Simulation summary

At the WC level, Ba$_4$GeTeIBr (P2/m, monoclinic) (remark: doubtful: it includes the strain energy of another functional's geometry) shows a ΔE$_{mix}$ vs. P2/m Ba$_4$GeTeI$_2$ and P2/m Ba$_4$GeTeBr$_2$ of -7.131 meV atom⁻¹.
According to r2SCAN meta-GGA, Ta$_3$Ni (Pm-3n, cubic) has a D(E) averaged from about 0.4 eV below to about 0.4 eV above E$_F$ of 0.980 states/eV per atom.
At the DFT (PBEsol) level, C incorporated on the N sublattice (site 2 of 7) in Zr$_2$Ti$_4$VN$_7$ (Imm2, orthorhombic) (7.14% C) shows a D(E) averaged from about 0.4 eV below to about 0.4 eV above E$_F$ of 0.446 states/eV per atom.
At the HSE06+D3 level, HfTiPt$_2$S$_8$ (P2/m, monoclinic) shows a unit cell dimension a of 8.169 Å, a unit cell dimension b of 3.523 Å, a c lattice constant of 8.407 Å, a density of 5.991 g/cc, a nearest-neighbor distance averaged over all atoms of 2.405 Å and a mean Ti–neighbor distance (6 nearest neighbors) of 2.427 Å.
According to r²SCAN+SOC, Pb incorporated on the Sn sublattice in WSnS$_2$Se$_2$ (P-6m2, hexagonal) (1 in 4) has a D(E) averaged from about 0.4 eV below to about 0.4 eV above E$_F$ of 0.329 states/eV per atom.
At the AM05 level, a neutral Mn vacancy in K$_3$Mn$_2$O$_8$ (R-3m, rhombohedral) (26-atom cell) shows a D(E) averaged from about 0.4 eV below to about 0.4 eV above E$_F$ of 0.955 states/eV per atom, a near-E$_F$ spin polarization of 11.02 %, a total spin magnetic moment of the cell of 0.826 Bohr magnetons and a maximum site-projected spin moment of 0.354 Bohr magnetons.
According to r2SCAN meta-GGA, neutral antisite W on the Ta sublattice (14-fold site) in Ta$_8$W (I4/mmm, tetragonal) (27-atom cell, W-rich) has a formation enthalpy of -0.10 eV.
At the r2SCAN meta-GGA level, a neutral Au-on-Mg antisite (next to 2 Au, 4 Mg and 6 Pt) in Mg6Pt5Au (P2/m) (24-atom cell) shows a D(E) averaged from about 0.4 eV below to about 0.4 eV above E$_F$ of 0.224 states/eV per atom.